Calculated properties

Task: estimate the r²SCAN result for neutral N_C (next to 3 Hf and 3 Ta) in C2Hf2NTa (space group P3m1) (supercell size: 54 atoms, reference: pure elements).
Answer: formation energy -1.03 eV